Calculated properties

PBEsol gives Cr2O3 [R-3c] a lattice parameter a of 4.854 angstrom, a lattice parameter c of 13.69 angstrom, a density of 5.420 g/cm³ and a mean nearest-neighbor separation of 1.940 angstrom. When it is measured, a = 4.958 Å (corundum, 298 K) and the density is 5.2 g/cm³ (theoretical full density).
PBE gives Al<sub>2</sub>BiLaO<sub>6</sub> [R32] ((0001) plane strained biaxially by -1.5%) a lattice parameter a of 5.331 angstrom, a lattice parameter c of 13.24 angstrom, a density of 7.609 g/cm³, a mean nearest-neighbor separation of 2.011 angstrom, a minimum distance from O to its nearest neighbors of 1.905 angstrom and a longest O–neighbour distance in the first coordination sphere of 1.914 angstrom.
PBE predicts that ordered Ga<sub>0.75</sub>Al<sub>0.25</sub> [I4/mmm] (16 GPa) has a lattice parameter a of 3.930 angstrom, a lattice parameter c of 7.880 angstrom, a density of 6.442 g/cm³, a mean nearest-neighbor separation of 2.779 angstrom, a minimum distance from Al to its nearest neighbors of 2.779 angstrom and a longest Al–neighbour distance in the first coordination sphere of 2.783 angstrom.
PBEsol predicts that ZrMoN2 [C2/m] (+1.6% biaxial strain in the (001) plane) has a lattice parameter a of 15.47 angstrom, a lattice parameter b of 3.071 angstrom, a lattice parameter c of 5.673 angstrom, a density of 7.952 g/cm³, a mean nearest-neighbor separation of 2.176 angstrom and a minimum distance from Mo to its nearest neighbors of 2.116 angstrom.